Calculated properties

* ordered Mg0.2Hg0.2Zn0.6Te (space group Cm, No. 8), neutral Mg-on-Zn antisite (MgZn) (site 2 of 3), 30-atom cell, from the pure elements: HSE06 hybrid DFT (remark: doubtful: it includes the strain energy of another functional's geometry) E_f -0.83 eV
* RbLiMoO4 (space group Cc), Pd substituting for Li, 1 in 4: DD-PBE0 calculated energy of the lowest unoccupied state relative to the highest occupied state 5.218 eV, net μ_spin per cell 1 Bohr magnetons, max. atomic spin moment ms 0.717 Bohr magnetons
* Cu2GeS3(100) surface (space group Imm2, No. 44), 5.6 Å film: r²SCAN+SOC (remark: doubtful: it includes the strain energy of another functional's geometry) E_surf 0.46 J m-2
* SrNiAs2 (space group Cmcm, No. 63): r2SCAN meta-GGA (remark: doubtful) mean density of states in a window of roughly ±0.2 eV centred on EF 0.323 states/eV per atom